AlBMo MAB phase by r²SCAN → magnetic moment 0.00 Bohr magnetons per atom
tetragonal H₂Pa (space group I4/mmm) by r²SCAN (remark: the magnetic order is undecided) → magnetic moment 0.13 Bohr magnetons per atom
cubic Al₃Sb₄Zn (space group P4̄3m) by r²SCAN+rVV10 → ΔH_f -0.13 eV per atom
3R-ZrCl2 (space group R3m) by r²SCAN → electron effective mass 0.84 m₀